Calculated properties

crystal, space group, case, theory, remark, result
triclinic WSBr4 (tungsten thiotetrabromide), "P-1, No. 2", -, r2SCAN+D3(BJ), doubtful, hole mass (harmonic mean over directions) 1.923 m_e
In5P3Sb2, Imm2, +3% biaxial strain in the (001) plane, HSE06 hybrid DFT, -, calculated band gap 0.30 eV
cubic Nb2MoAl, "Pm-3m, No. 221", -, DFT-LDA, doubtful: it includes the strain energy of another functional's geometry, energy relative to the Fm-3m order -59.91 meV/atom
rhombohedral MnCu2TeO6, "R3, No. 146", "biaxially strained by +1.5% in the (0001) plane, cell otherwise fixed", GGA-PBEsol, doubtful, "density of states within about 0.2 eV of the Fermi level 0.401 states/eV per atom; spin polarisation near the Fermi level 60.32 %; largest spin moment on one atom 2.574 μB; energy relative to the unstrained cell 1.664 meV/atom; mean in-plane stress, positive in tension 3.327 GPa"
C7H6IN3O4S2, P1, -, r2SCAN+D3(BJ)-ATM, doubtful, hole mass (harmonic mean over directions) 4.128 m_e
hexagonal TaCo3, "P63/mmc, No. 194", -, SG4, -, density of states within about 0.2 eV of the Fermi level 0.936 states/eV per atom
monoclinic Sr3Ga2As4, "C2/m, No. 12", uniaxial [010] strain of +1%, GGA-PBEsol, -, "density of states within about 0.2 eV of the Fermi level 0.111 states/eV per atom; energy relative to the unstrained cell 0.497 meV/atom; uniaxial stress, positive in tension 0.695 GPa"
monoclinic LaRuGe2, "P21/m, No. 11", -, MS-B86bl, -, density of states within about 0.2 eV of the Fermi level 0.379 states/eV per atom